Computed values

Calculations on Li17Mg5Pd7Ge7Te4 (space group R3m) with r²SCAN+rVV10 yield a net moment of 0.00 μB per atom.
With r²SCAN+rVV10, we obtain for PbCs₂Te₄ (space group Pnma, #62) a net moment of 0.00 μB per atom.
With r2SCAN, we obtain for Ag₈CaNa₃ (space group R3m, #160) a net moment of 0.00 μB per atom.
Calculations on AuAgAs₂Te₂ (space group Cc, #9) with r²SCAN+rVV10 yield a net moment of 0.00 μB per atom.